compound; space group; case; functional; static refractive index (independent-particle approximation with spin-orbit coupling); long-wavelength birefringence in the independent-particle approximation with spin-orbit coupling
AlInS2; P3m1; gap: HSE06, wavelength: 589, thickness: 500; r2SCAN with spin-orbit coupling, by independent particles and with the shift to HSE06's gap, at long wavelengths; 2.62; 0.197
SbSiTe3; R-3; gap: HSE06, wavelength: 589, thickness: 500; r2SCAN with spin-orbit coupling, by independent particles and with the shift to HSE06's gap, at long wavelengths; 4.08; 0.536